Calculated properties

compound	space group	system	theory	result
InSn	#123	(110)-oriented surface, film thickness 9.4 Å	LDA	density of states within about 0.2 eV of the Fermi level 0.592 states/eV per atom
InBAl2Sb2P2	#25	-	PBEsol	energy of mixing from InBAl2Sb4 and InBAl2P4 in the Pmm2 structure 107.6 meV/atom